First-principles data

compound	space group	system	functional	near-Fermi-level density of states (DOS, window half-width ≈ 0.2 eV) [states/eV per atom]
ordered PtSSe₀.₅Te₀.₅	#156	2D sheet, 3-layer stack	DFT-LDA	0.208